Computed values

Ce3TiO8 (P4/mmm) | r2SCAN0 | theoretical band gap E_g: 3.50 eV
ordered Hf3Ta0.5Nb0.5C4 (C2/m), -1.5% (001) biaxial strain | r²SCAN | maximum distance from Hf to its first-shell neighbors: 2.310 angstrom | relative change in the (001) interplanar spacing: 0.778 %
ordered In0.5Ga0.5P0.75As0.25 (Pmm2), -2% [100] uniaxial strain | PET-OMAD-S (machine-learned potential) | average volume per atom: 23.1 Å3/atom
KAgI2 (P-3m1) | HSE06@PBE | theoretical band gap E_g: 3.31 eV
Ba3Ti2SnO9 (Cmmm), at 10 GPa | LDA | average volume per atom: 12.2 Å3/atom
Cr2WHfN4 (P3m1) | MACE-MPA-0 (machine-learned potential) (remark: without LO-TO splitting) | highest phonon wavenumber at q = 0 (without LO–TO splitting): 536 1/cm
ordered Si0.5Sn0.5 (Pmma) | MACE-MPA-0 (machine-learned potential) (remark: without LO-TO splitting) | highest phonon wavenumber at q = 0 (without LO–TO splitting): 384 1/cm
SrCaTiMnO6 (Pmmm), +1.5% (001) biaxial strain | PBE+U | magnetic moment per atom: 0.32 μB/atom
Zr2PtNiSi2 (P21/m) | PBEsol | heat of formation: -1.11 eV per atom
ordered Ta0.5Nb0.5P (Pmm2), -0.5% [100] uniaxial strain | r²SCAN | D(E) averaged from about 0.2 eV below to about 0.2 eV above E_F: 0.155 states/eV per atom
InZn3 (Pmm2) | MACE-MPA-0 (machine-learned potential) | average volume per atom: 18.8 Å3/atom
Sr6SiN2S (P4/mmm) | PET-MAD-S 1.6 (machine-learned potential) | elastic stiffness coefficient c44: 20.99 GPa
LaTe3, ultrathin sheet, fixed ThTe3 cell | PBEsol | D(E) averaged from about 0.2 eV below to about 0.2 eV above E_F: 1.154 states/eV per atom
SbTaS2Se2 (P-6m2) | PBE+D3(BJ) | length of lattice vector a: 3.488 angstrom | lattice parameter c: 12.42 angstrom | ρ: 6.660 g cm⁻³ | average nearest-neighbour interatomic distance: 2.631 angstrom | d_min(S–first shell): 2.650 angstrom | maximum distance from S to its first-shell neighbors: 2.650 angstrom
GeBi2Sb2S7 (P3m1) | rVV10 | m_h* (harmonic average over directions): 0.413 m_e
BaAu5 (P6/mmm) | r2SCAN+D3(BJ) | heat of formation: -0.47 eV per atom